BeSeTeZn (R3m), Bi incorporated on the Se sublattice (Bi_Se), 1 of 7 replaced by HSE06 => computed width of the largest electronic gap close to E_F 1.313 eV, net spin magnetisation per cell 1 μ_B, largest local spin magnetic moment μ_spin 0.280 μ_B
YPdNiIn (F-43m), (110) surface, 9.3 Å film by HSEsol+SOC => DOS within ~0.2 eV of E_F 0.454 states/eV per atom
CdMg2S3 (Fdd2) by HSE06 => computed VBM–CBM gap 3.57 eV
CdCsLiO2 (C2/m) by BLYP => E_f -1.43 eV per atom
Ge4Si11C (Cm), neutral Si vacancy (site 3 of 11), 32-atom cell by PBEsol => average outward breathing displacement of the defect's nearest neighbours 0.083 angstrom, maximum displacement of a host atom from its unrelaxed position 0.478 angstrom
Cu2GeSeTe2 (Imm2), (100)-oriented surface, 6.4 Å thick by PBEsol => E_surf 0.42 J m-2
PdRh2Ru (R-3m), (11-20)-oriented surface, 6.7 Å thick by r2SCAN+SOC (remark: doubtful) => DOS within ~0.2 eV of E_F 1.401 states/eV per atom
BiIn2S2Se2 (Imma) by LDA => DOS within ~0.4 eV of E_F 0.244 states/eV per atom
O2Pb (C2/m), (100)-oriented surface, 7.8 Å thick by LDA => computed VBM–CBM gap 0.54 eV; vs experimental value: bulk O2Pb (β, P42/mnm): optical gap = 1.7 eV
Ge3SeTe2 (P3m1), (11-20)-oriented surface, 8.2 Å thick by PBEsol => VBM depth below vacuum 4.67 eV
Al9CoMo2 (P1), neutral Al monovacancy (V_Al) (site 5 of 5), 36-atom cell, μ_i = μ_i(pure element) by PET-OMat-S (machine-learned potential) => energy of formation 1.80 eV
stannite-type Cu2HgSiTe4, C incorporated on the Si sublattice (C_Si), 1 of 4 replaced by vdW-DF3-opt2 => computed energy gap between occupied and unoccupied states 0.000 eV
HgZn3S3Te (R3m), neutral S vacancy (site 1 of 3), 32-atom cell, from the pure elements by LDA (remark: doubtful: it includes the strain energy of another functional's geometry) => energy of formation 3.51 eV
Cu4LaSc (P6/mmm), (10-10)-oriented surface, 7.3 Å thick by r2SCAN => WF 3.80 eV
GeLa3S2 (P-3m1), (11-20)-oriented surface, 8.5 Å thick by r2SCAN+SOC => WF 2.84 eV
Mo2Ta (I4/mmm) by TPSS => DOS within ~0.4 eV of E_F 0.474 states/eV per atom